formula; space group; theory; computed offset of the absorption onset above the band gap [eV]; lowest photon energy with direct absorption coefficient α_dir ≥ 10 μm⁻¹ [eV]; coefficient of direct absorption for 589 nm light [per μm]; ideal solar cell efficiency for a 0.5 μm thick absorber with direct absorption only [%]
orthorhombic PdSiSe; Pca2_1; r²SCAN shifted to the HSE06 gap; 0.51; 1.22; 49; 7.0